Calculated properties

## Ba2Zn4InGe3 (P-4m2)
HSE06 results
D(E) averaged from about 0.4 eV below to about 0.4 eV above EF: 0.232 states/eV per atom

## intermetallic ScCu5Ga7 (#5), neutral Ga-site vacancy (VGa) (next to 6 Cu, 7 Ga and 1 Sc), 26-atom cell
r²SCAN+D3(BJ)-ATM results
D(E) averaged from about 0.4 eV below to about 0.4 eV above EF: 0.283 states/eV per atom

## intermetallic LaTa2Ir2 (#139)
PBEsol results
D(E) averaged from about 0.4 eV below to about 0.4 eV above EF: 0.616 states/eV per atom

## Fe4Pt3Ni (C2/m), Co substituting for Pt (next to 8 Fe, 2 Ni and 2 Pt), 16.7% Co
PBEsol results
D(E) averaged from about 0.4 eV below to about 0.4 eV above EF: 0.912 states/eV per atom
spin polarization near the Fermi level: -24.55 %
net spin magnetic moment per cell: 26.23 Bohr magnetons
maximum spin magnetic moment on a single atom: 2.832 Bohr magnetons

## BaPdSbO6 (#149)
TM results
D(E) averaged from about 0.4 eV below to about 0.4 eV above EF: 0.617 states/eV per atom

## Pt6PbAl (P4/mmm)
mBEEF results
D(E) averaged from about 0.4 eV below to about 0.4 eV above EF: 0.431 states/eV per atom

## Nb2Si3C5 (#156), Sb replacing Si (SbSi) (site 3 of 3), 16.7% Sb
HSE06 results
D(E) averaged from about 0.4 eV below to about 0.4 eV above EF: 0.216 states/eV per atom

## calcium tantalum arsenide CaTaAs2 (#166), Si replacing As (SiAs), 1 in 14
r²SCAN results
D(E) averaged from about 0.4 eV below to about 0.4 eV above EF: 0.419 states/eV per atom

## WCrFeAl (F-43m), neutral Cr-on-Al antisite, 32-atom cell
PBEsol results
D(E) averaged from about 0.4 eV below to about 0.4 eV above EF: 0.844 states/eV per atom
spin polarization near the Fermi level: -32.36 %
net spin magnetic moment per cell: 4.986 Bohr magnetons
maximum spin magnetic moment on a single atom: 0.591 Bohr magnetons

## calcium nickel silver antimonide Ca2Ni3AgSb4 (#115), neutral Ca-site vacancy (VCa), 30-atom cell
PBEsol results
D(E) averaged from about 0.4 eV below to about 0.4 eV above EF: 0.532 states/eV per atom

## titanium nitride, Al replacing Ti (AlTi), 1 in 16
r²SCAN results
D(E) averaged from about 0.4 eV below to about 0.4 eV above EF: 0.378 states/eV per atom

## intermetallic WRh2Co (#40)
rMS-RPBEl results
D(E) averaged from about 0.4 eV below to about 0.4 eV above EF: 0.576 states/eV per atom
spin polarization near the Fermi level: -3.32 %
maximum spin magnetic moment on a single atom: 1.136 Bohr magnetons

## PdNi5PtGe4 (P3m1)
HISS results
D(E) averaged from about 0.4 eV below to about 0.4 eV above EF: 0.326 states/eV per atom

## intermetallic CoCuSn3 (#186)
r²SCAN results
D(E) averaged from about 0.4 eV below to about 0.4 eV above EF: 0.401 states/eV per atom
mixing enthalpy with respect to P63/mmc Cu2Sn3 and P63/mmc Co2Sn3: -31.05 meV atom⁻¹

## titanium tantalum carbide TiTaC (#160), neutral C-site vacancy (VC) (site 1 of 2), 24-atom cell
HSE06 results
D(E) averaged from about 0.4 eV below to about 0.4 eV above EF: 0.426 states/eV per atom

## Hf4SnSe8Te2 (#156)
rev-vdW-DF2 results
D(E) averaged from about 0.4 eV below to about 0.4 eV above EF: 0.153 states/eV per atom